First-principles data

formula	case	method	remark	result
van der Waals stack of 3 MoSe2 monolayers arranged as AbA CaC AcA	site letters run upward through the stack, cations lowercase and anions uppercase	r²SCAN+rVV10	not checked against measurements	calculated E_gap 1.19 eV
In-doped wurtzite AlN with In on 8.33% of cation sites	(0001) film, equibiaxial strain -1%, one SQS realization (Al44In4N48), lowest unconstrained path found for polarization switching in 48 f.u.	HSE06 on r²SCAN+rVV10 geometries	-	calculated E_gap (at the transition state) 4.33 eV
polar Pca2₁ ZrO2 containing Ca on 3.12% of cation sites together with compensating O-site vacancies on 1.56% of O sites	(111) film, equibiaxial strain -2%, one SQS realization (Zr31CaO63), lowest unconstrained path found for polarization switching in 32 f.u.	HSE06 on r²SCAN+rVV10 geometries	-	calculated E_gap (at the transition state) 5.33 eV
anatase TiO2	(101) film at +2% biaxial strain, space group C2/m	DD-PBE0 on r²SCAN+rVV10 geometries	not checked against measurements	calculated E_gap 3.52 eV
a parallel bilayer of Bi2Se3 on InSe in AbbA CaBcA stacking	sites lettered from the bottom, anions in capitals, strained to a common lattice	HSE06 on r²SCAN+rVV10 geometries	not checked against measurements	calculated E_gap 1.27 eV
Sc-doped antipolar orthorhombic Pbca ZrO2 with 6.25% Sc on the cation sites and 1.56% charge-compensating O vacancies on the O sites	coherent with the (001) plane of the polar phase at +2% biaxial strain, in its own most stable orientation, one SQS supercell (Zr30Sc2O63)	r²SCAN+rVV10	not checked against measurements	calculated E_gap (counting any defect levels) 3.87 eV
polar Pca2₁ ZrO2 with cation-site fractions of 12.5% Lu and 12.5% Ta	0 GPa, one Zr24Lu4Ta4O64 quasirandom supercell, spatially uniform +P to −P switching, cross-plane oxygen motion through Pbcm	HSE06 on r²SCAN+rVV10 geometries	-	calculated E_gap (at the transition state) 5.07 eV
R-type BN homobilayer with Ab Bc stacking	site letters run upward through the stack, cations lowercase and anions uppercase	HSE06 on r²SCAN+rVV10 geometries	not checked against measurements; the conduction edge is a shallow state that may depend on the vacuum's width	calculated E_gap 5.75 eV
Al-doped antipolar orthorhombic Pbca Hf0.5Zr0.5O2 with 6.25% Al on the cation sites and 1.56% charge-compensating O vacancies on the O sites	coherent with the (001) plane of the polar phase at +3% biaxial strain, in its own most stable orientation, one SQS supercell (Hf15Zr15Al2O63)	HSE06 on r²SCAN+rVV10 geometries	not checked against measurements	calculated E_gap (counting any defect levels) 5.23 eV
wurtzite AlN with La on 16.7% of the cation sites, with the dopants confined to every second basal plane	stress-free, Al40La8N48 cell	HSE	this method missed its lab check	calculated E_gap (counting any defect levels) 3.24 eV
HfO2:Al (6.25 cat%) in the monoclinic P21/c phase with compensating V_O on 1.56% of sites	coherent with the (001) plane of the polar phase at +1% biaxial strain, in its own most stable orientation, one SQS supercell (Hf30Al2O63)	HSE06 on r²SCAN+rVV10 geometries	not checked against measurements	calculated E_gap (counting any defect levels) 5.65 eV
Ce-alloyed polar Pca2₁ HfO2 with Ce on 6.25% of cation sites	0 GPa, one Hf30Ce2O64 quasirandom supercell, spatially uniform +P to −P switching, tetragonal pathway	HSE06 on r²SCAN+rVV10 geometries	-	calculated E_gap (at the transition state) 4.19 eV